First-principles data

crystal; space group; case; functional; remark; result
TiMoSi4; P21/m; -; r2SCAN meta-GGA; -; cell volume per atom 14.2 Å³/atom
Co2GaAl; P4/mmm; ε_biax = -0.8% in the (100) plane; DFT (PBE); -; "density of states within about 0.2 eV of the Fermi energy 0.525 states/eV per atom; ⟨vF⟩ 2.543 10⁵ m/s; strain-induced change in total energy 1.058 meV per atom; mean in-plane stress σ∥ (positive = tensile) -1.551 GPa"
rhombohedral CsGeCl3; R3m; +0.75% biaxial strain in the (0001) plane; HSE06@PBE; -; calculated energy gap 2.84 eV
AgCuAs2Se2; Pmn2_1; -; PET-OMat-S (machine-learned potential); -; "polycrystalline shear modulus in the Voigt-Reuss-Hill approximation 14.17 GPa; VRH-averaged elastic modulus E 38.92 GPa"
Hf2Zr2VN5; R-3m; -; DFT (PBE); -; calculated energy gap 0.00 eV
InBAlN3; P2_1; -; DFT (PBE); -; ΔHf -0.80 eV/atom
cubic perovskite YAlO3; Pm-3m; at 5 GPa; r2SCAN meta-GGA; -; electron effective mass m* 0.46 m₀
WSTe; -; isolated sheet, +1% in-plane biaxial strain; PET-MAD-S 1.6+D3(BJ) (machine-learned potential); -; frequency of the lowest Γ-point optical mode (negative values denote imaginary frequencies) 148.9 cm^-1
LiIrAl2; Fm-3m; in the unit cell of LiIrGa2; DFT (PBEsol); -; bulk modulus B 137 GPa
Mo2V2S7Se; P3m1; -; optB88-vdW; -; "density of states within about 0.4 eV of the Fermi energy 0.292 states/eV per atom; spin polarisation near the Fermi level -16.30 %; largest atomic spin magnetic moment 0.723 μ_B"
Sc2InAlO6; R3; -; MACE-MPA-0+D3(BJ) (machine-learned potential); -; "polycrystalline shear modulus in the Voigt-Reuss-Hill approximation 84.75 GPa; VRH-averaged elastic modulus E 220.2 GPa; C11 316.9 GPa; C12 151.3 GPa; C13 112.3 GPa; C33 273.2 GPa"
ZrWS4; P-6m2; -; GFN1-xTB (tight binding); doubtful: it relaxed to a cell whose proportions differ from the given one's by over 8%; calculated energy gap 0.02 eV
In2GaAlO6; R3; [0001] axis strained uniaxially by +1%; MACE-MPA-0+D3(BJ) (machine-learned potential); -; "strain-induced change in total energy 0.723 meV per atom; uniaxial stress σ (positive in tension) 2.101 GPa"
CaPbSn2O6; P4/mmm; -; DFT (PBEsol); -; cell volume per atom 13.3 Å³/atom
GaAlSb2; P-4m2; at 2 GPa; DFT (PBE); -; cell volume per atom 29.0 Å³/atom
SbAs; R3m; -; MACE-MPA-0 (machine-learned potential); doubtful: it relaxed to a cell whose proportions differ from the given one's by over 8%; frequency of the lowest Γ-point optical mode (negative values denote imaginary frequencies) 154.5 cm^-1
InGaAlN3; P3m1; -; DFT (PBEsol); doubtful; direction-averaged hole mass mh (harmonic mean) 0.387 m₀
MnPdGe4; I4/mcm; -; DFT (PBE); -; magnetic moment per atom 0.00 μ_B/atom
PbGe2WO8; Cmm2; -; MACE-MPA-0 (machine-learned potential); -; cell volume per atom 11.7 Å³/atom
Fe5Ni; Cmmm; uniaxial [100] strain of +1%, laterally clamped; DFT (PBEsol); -; "mean NN distance 2.418 Å; shortest Ni–neighbor distance in the first coordination shell 2.414 Å; first-shell Ni bond distance (max.) 2.421 Å"
Cd3SeTe2; Imm2; -; DFT-LDA; doubtful: it includes the strain energy of another functional's geometry; ΔHf -0.37 eV/atom
Al3InB2N6; P1; -; PET-MAD-S 1.6+D3(BJ) (machine-learned potential); -; ΔHf -1.14 eV/atom
LaAg2; Imma; ε_biax = +2% in the (010) plane; MACE-MPA-0 (machine-learned potential); -; cell volume per atom 25.3 Å³/atom
Si7C; P-43m; -; PET-OMat-S (machine-learned potential); -; "polycrystalline shear modulus in the Voigt-Reuss-Hill approximation 65.29 GPa; VRH-averaged elastic modulus E 161.5 GPa; C11 167.1 GPa; C12 69.91 GPa; C44 79.59 GPa; Poisson's ratio (Hill) 0.237"
rhombohedral LaAlO3; R-3c; +1% biaxial strain in the (11-20) plane; mBJ; -; direction-averaged hole mass mh (harmonic mean) 1.528 m₀
SnGe; I-4m2; ε_biax = -1% in the (110) plane; DFT-LDA; -; cell volume per atom 21.7 Å³/atom
B6N5As; Cm; -; PET-OMAD-S (machine-learned potential); doubtful: it includes the strain energy of another functional's geometry; ΔHf -0.83 eV/atom
CsRbAg2F6; P4/mmm; P4/mmm order with 33% unlike pairs; DFT-LDA; -; density of states within about 0.4 eV of the Fermi energy 0.254 states/eV per atom
SmCrB4; Pbam; -; DFT (PBE); -; ΔHf -0.59 eV/atom
Pb2SnTiO6; Amm2; -; MACE-MPA-0 (machine-learned potential); -; cell volume per atom 13.8 Å³/atom
α-MgH2; P4_2/mnm; -; PBE+D4; -; "C33 128.8 GPa; C44 37.75 GPa; Poisson's ratio (Hill) 0.198; polycrystalline longitudinal elastic wave velocity vl 8.026 km s⁻¹; transverse acoustic velocity vT in polycrystalline form 4.927 km s⁻¹; Debye temperature from elastic constants 751.7 K"
TaSiC2; P6_3mc; -; PW91; -; cell volume per atom 12.5 Å³/atom